First-principles data

Compound  Method  Remark  Result
one adsorbed Ru atom on an Mo(100) substrate  transition-state theory on r2SCAN+rVV10 with PBEsol's prefactor  this method missed its lab check on barriers; the program warned about an electronic state; the slab's magnetism may be an artefact  adatom hop rate per path along the easy diffusion direction at 25 °C 6.6e-08 s⁻¹; adatom hop rate per path along the easy diffusion direction at 100 °C 0.00054 s⁻¹; adatom hop rate per path along the easy diffusion direction at 250 °C 16 s⁻¹; adatom hop rate per path along the easy diffusion direction at 400 °C 4600 s⁻¹
a single Ir adatom on Cu(110) under 3% of biaxial tension  transition-state theory on RPBE with r2SCAN+rVV10's prefactor  not checked against measurements; the adatom is metastable, as it's lower once it enters or rearranges the surface  adatom hop rate per path along the easy diffusion direction at 25 °C 29000 s⁻¹; adatom hop rate per path along the easy diffusion direction at 100 °C 1.1e+06 s⁻¹; adatom hop rate per path along the easy diffusion direction at 250 °C 6.8e+07 s⁻¹; adatom hop rate per path along the easy diffusion direction at 400 °C 6.7e+08 s⁻¹
single W adatom on a pseudomorphic Ag monolayer on W(110)  transition-state theory on PBEsol with r2SCAN+rVV10's prefactor  not checked against measurements; the clean slab's structure differs between functionals; the added element's arrangement is assumed  adatom hop rate per path along the easy diffusion direction at 25 °C 260000 s⁻¹; adatom hop rate per path along the easy diffusion direction at 100 °C 6e+06 s⁻¹; adatom hop rate per path along the easy diffusion direction at 250 °C 2.2e+08 s⁻¹; adatom hop rate per path along the easy diffusion direction at 400 °C 1.6e+09 s⁻¹
a single Co adatom on Co(10-10)  transition-state theory on RPBE  the same calculation in r2SCAN+rVV10 missed its lab check on barriers  adatom hop rate per path along the easy diffusion direction at 25 °C 9.1e+09 s⁻¹; adatom hop rate per path along the easy diffusion direction at 100 °C 3.1e+10 s⁻¹; adatom hop rate per path along the easy diffusion direction at 250 °C 1.3e+11 s⁻¹
single Pd adatom on a pseudomorphic Pd monolayer on Ru(0001)  transition-state theory on r2SCAN+rVV10  not checked against measurements; the added element's arrangement is assumed  adatom hop rate per path along the easy diffusion direction at 25 °C 5e+10 s⁻¹
a single Cu adatom on Pd(111)  transition-state theory on r2SCAN+rVV10 with PBEsol's prefactor  this method missed its lab check on barriers; the slab's magnetism may be an artefact; only a scale, as the barrier is under 3 kT  adatom hop rate per path along the easy diffusion direction at 250 °C 1.4e+11 s⁻¹; adatom hop rate per path along the easy diffusion direction at 400 °C 2.6e+11 s⁻¹
single Rh adatom on Rh(111) with a 3:1 Rh:Mn mixed surface layer  transition-state theory on r2SCAN+rVV10 with PBEsol's prefactor  not checked against measurements; the program warned about an electronic state; the added element's arrangement is assumed  adatom hop rate per path along the easy diffusion direction at 25 °C 190000 s⁻¹; adatom hop rate per path along the easy diffusion direction at 100 °C 4.7e+06 s⁻¹; adatom hop rate per path along the easy diffusion direction at 250 °C 1.9e+08 s⁻¹; adatom hop rate per path along the easy diffusion direction at 400 °C 1.4e+09 s⁻¹
lone Pt adatom on Pt(111) precovered with 0.25 ML of O  transition-state theory on PBEsol  not checked against measurements; the adatom is metastable, as it's lower once it enters or rearranges the surface; the added element's arrangement is assumed; the prefactor is assumed, and may be tenfold off  adatom hop rate per path along the easy diffusion direction at 25 °C 4.4 s⁻¹; adatom hop rate per path along the easy diffusion direction at 100 °C 1500 s⁻¹; adatom hop rate per path along the easy diffusion direction at 250 °C 1.3e+06 s⁻¹; adatom hop rate per path along the easy diffusion direction at 400 °C 5.8e+07 s⁻¹